When tetrakis(dimethylamido)hafnium adsorbed on a full inhibitor layer of trimethoxy(propyl)silane (bound by Si(nPr)(OMe)3 + H* → SiC5H13O2* + CH4O; 1.6 per nm²) on non-crystalline Ta2O5 with 4.7 surface OH groups per square nanometer (1.27 nm² surface unit cell) is calculated with transition-state theory on ωB97M-V//r2SCAN+rVV10 (remark: not checked against measurements; one patch of a glass that a learned potential made; the slab has a lower form; with estimated vibrations), the Arrhenius activation energy of molecular desorption at 250 °C is 0.87 eV, the 150 °C rate constant for desorption as the intact molecule, as log10(k/s⁻¹) is 8.7, the 250 °C rate constant for desorption as the intact molecule, as log10(k/s⁻¹) is 10.7 and the 350 °C rate constant for desorption as the intact molecule, as log10(k/s⁻¹) is 12.1.

When Rh adatom on free-standing 1L 1H-MoTe2 with one V_Mo point defect is calculated with RPBE on r2SCAN+rVV10 geometries (remark: not checked against measurements; a trap on the path costs more to leave; leaving the opening costs more), the penetration barrier through the sheet from the landing site is 0.58 eV.

When a full inhibitor layer of butanal (bound by butanal + H* → C4H9O*) on β-Si3N4(0001) with 6.0 OH/nm² and 6.0 NH/nm² (6.0 molecules per nm² in a 1.50 nm² surface cell) is calculated with r2SCAN+rVV10 (remark: one edge is a state of the slab's back; the slab has a lower form; this layer may not form), the absolute energy of the slab's highest occupied level (vs. vacuum) is -5.23 eV and the slab CBM vs. vacuum is -0.57 eV.

When the reaction O-Zr(NMe2)3* + NH3 → O-Zr(NH2)(NMe2)2* + HNMe2 (co-reactant's ligand exchange; following O-H* + Zr(NMe2)4 → O-Zr(NMe2)3* + HNMe2; the grafted Zr is bonded to one O and one OH of the surface) on α-cristobalite SiO2(101) with 4.9 single silanols per nm² (1.63 nm² cell) is calculated with transition-state theory on r2SCAN+rVV10 (remark: this method missed its lab check on barriers; a barrierless path may exist; a lower path may exist), the base-10 logarithm of the per-site rate (s⁻¹, per free site) of barrier crossing from the gas at 1 Torr and 100 °C is -2.7, the base-10 logarithm of the per-site rate (s⁻¹, per free site) of barrier crossing from the gas at 1 Torr and 200 °C is -1.9, the base-10 logarithm of the per-site rate (s⁻¹, per free site) of barrier crossing from the gas at 1 Torr and 300 °C is -1.3, the base-10 logarithm of the per-site rate (s⁻¹, per free site) of barrier crossing from the gas at 1 Torr and 400 °C is -0.8, the log10 k (s⁻¹) for barrier crossing from the adsorbed state, 100 °C is -1.0 and the log10 k (s⁻¹) for barrier crossing from the adsorbed state, 200 °C is 1.7.

We ran r2SCAN on HSE06 geometries on the point defect Ir_i in elemental silicon-I (charge 0, spin 1/2, about Cs symmetry, nucleus: Si with 1 Ir at 2.33 Å and 4 Si at 2.33 to 2.60 Å, with the most spin) (remark: the isotropic part lacks core polarization) and found that its A_iso(²⁹Si) is -37.6 MHz and its anisotropic ²⁹Si hyperfine constant b (A∥ = a + 2b) is -22.4 MHz.

We ran harmonic transition-state theory on optB88-vdW//rev-vdW-DF2 on the reaction Ti(NH2)CpCl* → TiCpCl* + NH2* on N/Ti-terminated TiN(100) (remark: the same calculation in rev-vdW-DF2 missed its lab check on barriers) and found that its log10 k_f(200 °C) in s⁻¹ is -0.2, its log10 k_f(300 °C) in s⁻¹ is 2.0, its log10 k_f(400 °C) in s⁻¹ is 3.6 and its log10 k_b (s⁻¹ per site, unit coverages) at 300 °C is 10.8.

When W at the Mo(110)/bcc Ta(110) coincidence interface (one solute atom per 0.63 nm², with Ta strained 1.1% and 1.1% to fit a 9:8 surface-cell match at 19.5° rotation) is calculated with r2SCAN (remark: this method missed its lab check; an idealized interface, with no sites tried inside the Ta; an atom of the conductor has entered the other material), the Δ(2γ_int) per solute atom in the Rice-Wang model, solute on the Ta fracture surface (negative = embrittling) is 1.88 eV and the ΔW_sep (solute on the Ta fracture surface) is 0.48 J m-2.

When 5-atom rhenium cluster on the (110) surface of tungsten (unreacted adsorbed state) is calculated with PBEsol (remark: the same calculation in r2SCAN+rVV10 missed its lab check), the energy of the heaped or upright form less the flat-lying form is 1.10 eV.

We ran r2SCAN on a Ga atom (bonded to 5 O; to 4 O without the defect; 2.66 Å from the defect) at interstitial H (charge +1; as a hydroxyl; nearest metals In at 2.7 Å, Ga at 2.7 Å, In at 2.7 Å, Ga at 2.8 Å and In at 2.9 Å) in amorphous InGaO_x (In/Ga = 1/1) (remark: such values missed their lab check; a learned potential made the glass; includes a lasting rearrangement of the glass) and found that its ⁷¹Ga QCC (C_Q) is -11.5 MHz and its EFG asymmetry parameter η is 0.62.

When interstitial H in a-InGaZnO4 at a reduced density of 5.24 g/cm³ (168-atom supercell, sample 1, E_F at the CBM, referenced to ½H2) is calculated with r2SCAN (remark: a learned potential made the glass; not checked against measurements), the E_f at the most stable site (q = +1) is -1.09 eV, the lowest formation energy over sites at charge -1, considering only hydride configurations at -1 is 0.17 eV and the defect formation energy at the lowest-energy site (q = -1, OH beside two trapped electrons) is -0.42 eV.

We ran r2SCAN+rVV10//rev-vdW-DF2 on HCOOH* dissociation to COOH* and H* on the Ru(0001) surface with 1.9 preadsorbed EtCp ligands per nm² (1.59 nm² surface supercell) (remark: the same calculation in rev-vdW-DF2 missed its lab check on clean surfaces' barriers; the clean surface's cell may differ in width) and found that its TS energy shift, covered minus clean surface, gas-referenced is 0.19 eV.

We ran rev-vdW-DF2 on the reaction Rh(acac)(CO)2* + O* → Rh(acac)(CO)* + CO2* on Rh(111) precovered with 7.6 O per nm² (1.57 nm² cell, acac: acetylacetonate) (remark: the layer rearranges into a higher form than its reference, and a lower one may exist; the search may have missed a lower arrangement of the layer; the barrier may be too low, as DFT didn't follow the whole path; DFT didn't follow the whole path) and found that its Rh-C separation at the saddle point for the dissociating bond is 1.96 Å, its TS C···O distance (bond formation) is 1.68 Å, its magnitude of the imaginary frequency at the transition state in the rigid-slab approximation is 397 cm^-1, its net Bader charge of the adsorbate at the transition state is -0.52 e and its zero-point vibrational energy correction to the forward reaction barrier is -0.04 eV.

We ran r2SCAN-D4//ωB97X-D3(BJ) on gas-phase ion-pair production with cation rearrangement (e⁻ + V(SiH3)3 → V(SiH3)2⁺ + SiH3⁻ + e⁻) (remark: not checked against measurements) and found that its 0 K thermochemical limit for the reaction is 6.28 eV.

We ran PBEsol on P migration by the interstitial mechanism in cubic BAs (space group F-43m) (path: the lowest for long-range travel, charge -1) (remark: not checked against measurements) and found that its ΔP_min, lowest principal value of the transition-state elastic dipole tensor less the orientational average of the ground-state one (P > 0 for expansion) is -9.6 eV, its middle eigenvalue of ΔP = P_saddle − ⟨P_ground state⟩, with ⟨ ⟩ the average over orientations (positive for lattice expansion) is -0.6 eV and its largest principal value of the saddle-point elastic dipole tensor relative to the orientationally averaged ground-state dipole tensor (positive for lattice expansion) is 12.4 eV.

We ran scalar-relativistic CCSD(T) on a free pair of neutral magnesium and zinc atoms (energy: CM frame, scattering: classical, potential: repulsive part, state: lowest found) (remark: not checked against measurements) and found that its transport cross section at 100 eV is 2.90 Å², its transport cross section at 300 eV is 1.71 Å², its transport cross section at 1000 eV is 0.822 Å² and its transport cross section at 3000 eV is 0.377 Å².

When the point defect Si_Al in alpha-aluminum(III) oxide is calculated with HSE06 (remark: the host's gap may be too narrow; this method missed its lab check), the charge-state transition level (+/−) referenced to the VBM is 7.22 eV and the charge-state transition level (+/−) under the CBM is 0.89 eV.

When the reaction Ni(CH2CHCH2)Cp(g) + 3 AlH3(N(CH3)3)(g) → NiAl3(s) + 3/2 CpH(g) + 3 N(CH3)3(g) + 4 H2(g) + 1/2 CH4(g) is calculated with RPBE//rev-vdW-DF2 (remark: this method missed its lab check, putting depositions too far uphill), the ZPE-uncorrected reaction energy (electronic energies only) is -3.08 eV, the Δ_rG at 200 °C, p_i = 1 bar for every gas is -6.07 eV, the Δ_rG at 300 °C, p_i = 1 bar for every gas is -6.66 eV and the Δ_rG at 400 °C, p_i = 1 bar for every gas is -7.25 eV.

When the reaction SiCl3(NH3)(g) + e⁻ → SiCl2(NH3)(g) + Cl⁻(g) is calculated with r2SCAN-D4//ωB97X-D3(BJ) (remark: not checked against measurements), the 0 K thermochemical limit for the reaction is -0.99 eV.

We ran r2SCAN on an O atom (bonded to 3 In and 1 Zn; 3.41 Å from the defect) at an O vacancy (charge +2; the missing O was bonded to 4 In; nearest metals In at 1.8 Å, In at 2.3 Å, In at 2.7 Å, In at 2.7 Å and In at 3.4 Å) in amorphous InZnO_x (In/Zn = 1/1) (remark: not checked against measurements; a learned potential made the glass; the structure isn't a minimum in HSE06; includes a lasting rearrangement of the glass; without the cell's charged background, about 0.2 eV higher per unit of positive charge; with the core hole its sign may differ) and found that its ΔE_B(O 1s, initial state) with respect to the pristine-film O average is -0.12 eV and its initial-state oxygen 1s core-electron binding energy minus that of the same atom without the defect is -0.05 eV.

When the point defect Mo_i in hafnon (hafnium(IV) silicate) (each chemical potential set to the energy per atom of the pure element) is calculated with HSE06 (remark: a lower state may be missing; a hybrid suits this metal reservoir poorly; not checked against measurements), the formation energy with the Fermi level at midgap is 5.75 eV, the q minimizing the formation energy E_f(q) at E_F = E_g/2 above the VBM is 2 e, the ΔE_f(q = +5) with the Fermi energy at the VBM is -8.44 eV, the ΔE_f(q = +3) with the Fermi energy at the VBM is -4.45 eV, the ΔE_f(q = +2) with the Fermi energy at the VBM is -1.47 eV and the ΔE_f(q = +1) with the Fermi energy at the VBM is 2.69 eV.

We ran CCSD(T)//ωB97X-D3(BJ) on the reaction SiFCl2(g) + e⁻ → SiCl2(g) + F⁻(g) (remark: not checked against measurements) and found that its 0 K thermochemical limit for the reaction is 1.28 eV.

When the reaction Ir(MeCp)(chd)* + O* → Ir(chd)* + cyclo[C(CH3)(O)CHCHCHCH]* on Ir(111) (chd: 1,3-cyclohexadiene) is calculated with harmonic transition-state theory on r2SCAN+rVV10//rev-vdW-DF2 (remark: the same calculation in rev-vdW-DF2 missed its lab check on barriers; the path may rise further; only an estimate, as no saddle converged), the lg(k_f/s⁻¹) at 200 °C, site-normalised, unit coverages is 6.2, the lg(k_f/s⁻¹) at 300 °C, site-normalised, unit coverages is 7.3, the lg(k_f/s⁻¹) at 400 °C, site-normalised, unit coverages is 8.1 and the log10 k_b (s⁻¹ per site, unit coverages) at 300 °C is -15.6.

We ran RPA+rSE@PBEsol//r2SCAN+rVV10 on a substrate-free MoS2 monolayer with sulfur vacancies on 1/16 of its top-face S sites and adsorbed HF (non-dissociative adsorption, θ = 0.72 nm⁻²) (remark: not checked against measurements; probably bound too strongly, as single excitations are large) and found that its E_ads (negative for stable adsorption) is -0.17 eV.

When the gas-phase reaction NbF4(OMe) → NbF4 + OMe is calculated with CCSD(T)//PBE0-D3(BJ) (remark: not checked against measurements), the bond dissociation enthalpy at 298 K is 384.7 kJ mol⁻¹.

When the gas-phase dissociative electron attachment e⁻ + TaMeCl → TaMe⁻ + Cl is calculated with PBE0-D3(BJ)//ωB97X-D3(BJ) (remark: not checked against measurements; a ground state's spin is unsure), the 0 K thermochemical limit for the reaction is 4.32 eV.

We ran RPBE at r2SCAN's lattice on interstitial H in monoclinic HfO2 (space group P21/c) (charge +1, C1 symmetry) and found that its d(H–O) at the defect is 0.984 Å and its d(H···O) from the defect H to the closest acceptor it faces is 1.926 Å.

When an N atom (bonded to 2 C and Zr, and to Mo of the surface; one of 3 alike) of intact adsorbed ZrCp(NMe2)3 on Mo(110), with half a layer of O in threefold hollows (2×1) (coverage 0.89 per nm²) is calculated with r2SCAN ΔSCF on r2SCAN+rVV10 geometries (remark: not checked against measurements; at best metastable, as a reacted form is lower), the N 1s XPS chemical shift vs. N bonded to 2 C and Zr in gas-phase CpZr[N(CH3)2]3 (adsorbate-free surface work function added) is 0.11 eV, the initial-state part of the N 1s shift (relative to N bonded to 2 C and Zr in gaseous ZrCp(NMe2)3, after adding the adsorbate-free surface's work function) is 2.38 eV and the final-state (screening) part of the N 1s shift (relative to N bonded to 2 C and Zr in gaseous ZrCp(NMe2)3, after adding the adsorbate-free surface's work function) is -2.27 eV.

When the gas-phase reaction HCl + SiH3OSiOSiH3 → SiHCl(OSiH3)2 (second reactant: a molecular model of a twofold Si, which is a silylene; surface modeled: silica) is calculated with transition-state theory with Eckart tunneling on ωB97M-V//ωB97X-D3(BJ) (remark: not checked against measurements), the log10 rate constant (cm3 molecule-1 s-1, 100 °C, high-P limit) is -20.9, the log10 rate constant (cm3 molecule-1 s-1, 200 °C, high-P limit) is -19.3, the log10 rate constant (cm3 molecule-1 s-1, 300 °C, high-P limit) is -18.2 and the log10 rate constant (cm3 molecule-1 s-1, 400 °C, high-P limit) is -17.4.

When inward diffusion of F at the Al(111) surface (2.0 F atoms/nm², from its most stable site up to 2.15 Å deep to that 2.15 to 4.3 Å deep) is calculated with BEEF-vdW + harmonic transition-state theory on rescaled rev-vdW-DF2 geometries and vibrations (remark: not checked against measurements), the log₁₀(k/s⁻¹) at 200 °C is 4.3, the log₁₀(k/s⁻¹) at 300 °C is 5.7 and the log₁₀(k/s⁻¹) at 400 °C is 6.7.

We ran rev-vdW-DF2 on Ga(NH3)Cl3(s) (molecular crystal, space group Pbca, 8 formula units per primitive cell, hypothetical packing copied from the Al analogue) and found that its ρ_calc is 2.262 g/cm3, its shortest of the three unit-cell edge lengths is 9.849 Å, its second-longest unit-cell edge is 9.972 Å, its largest of the lattice parameters a, b and c is 11.547 Å and its lowest optical phonon frequency at Γ is 15 cm^-1.

We ran r2SCAN on an O atom (bonded to 1 In, 1 Ga and 1 Zn; 2.81 Å from the defect) at an O vacancy holding one H (charge -1; as H on metal; the missing O was bonded to 2 In, 1 Ga and 1 Zn; nearest metals Zn at 1.9 Å, In at 2.0 Å, In at 2.5 Å, Ga at 2.6 Å and Zn at 3.2 Å) in amorphous mixed oxide of indium, gallium and zinc in the atomic proportions 2:1:2 (remark: not checked against measurements; a learned potential made the glass; metals trap two of the electrons, and in HSE06 such forms are almost never as stable as charge +1; without the cell's charged background, about 0.2 eV higher per unit of positive charge; with the core hole its sign may differ) and found that its ΔE_B(O 1s, initial state) with respect to the pristine-film O average is -0.21 eV and its initial-state oxygen 1s core-electron binding energy minus that of the same atom without the defect is 0.13 eV.

When LuAuSi (space group P-6m2) (r2SCAN structure) is calculated with r2SCAN, the resistivity–mean free path product for transport along a, constant-λ approximation is 65.4 ×10⁻¹⁶ Ω m², the product of bulk resistivity and electron mean free path for current along c, with constant mean free path is 74.2 ×10⁻¹⁶ Ω m² and the constant-mean-free-path ρλ (harmonic mean over the three principal axes) is 68.1 ×10⁻¹⁶ Ω m².